compound; system; method; remark; O-O distance at the transition state (a bond that the reaction breaks) [Å]; lower bound on the transition state's imaginary frequency [cm-1]
(100)-oriented Si0.5Ge0.5 with a 2×1 surface whose dimer atoms each carry one H; etch step H2O2(g) → H2O (near the surface, with no covalent bond to it) + O (on the site's neighbour Ge and a further Ge), with the surface's Ge-Ge parted (the first reaction of H2O2 near the Si-Ge back bond of (*Ge)(*GeH)(*Si)SiH), near the site: one Ge that starts bonded to Si at 2.40, Ge at 2.43, Ge at 2.45 and Ge at 2.45 Å, 1.22 nm² cell; r2SCAN+rVV10; one random arrangement of the alloy; 1.86; 489